DFT results

La<sub>6</sub>RhCo<sub>2</sub> (No. 162), (10-10) surface plane, 12.1 Å thin film
functional: HSEsol
D(E) averaged from about 0.2 eV below to about 0.2 eV above E<sub>F</sub>: 0.866 states/eV per atom

MnNi<sub>4</sub>Ge (No. 12), (1 0 0) surface plane, 11.2 Å thin film
functional: r2SCAN meta-GGA
theoretical electronic band gap: 0.00 eV

CoTi<sub>2</sub>Si<sub>2</sub> (No. 127)
functional: DFT (PBEsol)
D(E) averaged from about 0.2 eV below to about 0.2 eV above E<sub>F</sub>: 0.508 states/eV per atom
VRH shear modulus G: 121.3 GPa
VRH Young's modulus: 297.3 GPa
elastic tensor component C<sub>11</sub>: 316.0 GPa
elastic tensor component C<sub>12</sub>: 132.4 GPa
elastic tensor component C<sub>13</sub>: 109.4 GPa

InGaAl2P4 (P-4m2), Pb substituting for Al (site 3 of 3), 1 in 8
functional: HSE06 hybrid DFT
theoretical maximum bandgap in the neighbourhood of the Fermi energy: 0.993 eV
theoretical HOMO-LUMO energy gap ΔE<sub>HL</sub>: 0.000 eV

Sc2InN3 (C2/c), (010) surface, 14.4 Å film
functional: DFT-LDA
electron affinity (EA): 3.86 eV

WTiO<sub>4</sub> (No. 4)
functional: r2SCAN meta-GGA
shortest interatomic distance: 1.913 Å

YRuGa<sub>3</sub> (No. 221), In substitutional on Ga (10-fold site), 1 of 18 replaced
functional: r2SCAN meta-GGA
lattice parameter a: 6.417 Å
average distance from the dopant site to its 10 nearest neighbors: 2.887 Å
relative change in volume per atom: 1.324 %

RuOs2Pd4 (C2/m)
functional: r2SCAN meta-GGA
mean nearest-neighbour (NN) distance of osmium for a coordination number of 12: 2.714 Å
mean nearest-neighbour (NN) distance of ruthenium for a coordination number of 12: 2.707 Å

Y8GaSb3Te4 (R-3m), neutral B interstitial, 32-atom cell, from the pure elements
functional: PET-MAD-S 1.6 (machine-learned potential)
formation enthalpy: 2.08 eV

Be2SnGeP4 (I-4)
functional: PET-OMAD-S (machine-learned potential)
bulk modulus B<sub>0</sub>: 80 GPa

Mg<sub>3</sub>Rh<sub>2</sub>PdIn<sub>3</sub> (No. 189), Cu substitutional on Rh, 1 of 6 replaced
functional: r2SCAN meta-GGA
lattice parameter a: 7.628 Å
c lattice constant: 3.166 Å
average distance from the dopant site to its 11 nearest neighbors: 2.892 Å
relative change in volume per atom: 0.219 %

Ti6GaC (R-3)
functional: HISS
D(E) averaged from about 0.2 eV below to about 0.2 eV above E<sub>F</sub>: 0.494 states/eV per atom

CsSnS3, (110) film, about 7 Å thick, with Te for the outermost S
functional: WC
electron affinity (EA): 3.37 eV

ScGa<sub>2</sub>N<sub>3</sub> (No. 36), Ge substitutional on Ga (site 2 of 2), 1 of 8 replaced
functional: HSE06 hybrid DFT
theoretical maximum bandgap in the neighbourhood of the Fermi energy: 3.397 eV
theoretical HOMO-LUMO energy gap ΔE<sub>HL</sub>: 0.000 eV

TiPtNiZn (I-4m2)
functional: PBEsol+DMFT
largest local d moment surviving at long times in the paramagnet: 0.121 Bohr magnetons
largest instantaneous d-electron local moment: 1.622 Bohr magnetons
m*/m<sub>band</sub>: 1.266

Sc<sub>3</sub>NiAu<sub>2</sub> (No. 123), Cu substitutional on Au, 1 of 8 replaced
functional: BEEF-vdW
remark: doubtful: it includes the strain energy of another functional's geometry
substitution energy: 0.92 eV